Simulation summary

Crystal & Space group & System & Functional & Result \\
\hline
Sr$_3$Sc$_4$O$_9$ & R3 & (01$\bar{1}$2) surface, another cut & r²SCAN & E$_{surf}$ 1.04 J m⁻² \\
InSiS3 & I4/m & - & r2SCAN+rVV10 & incompressibility 19 GPa \\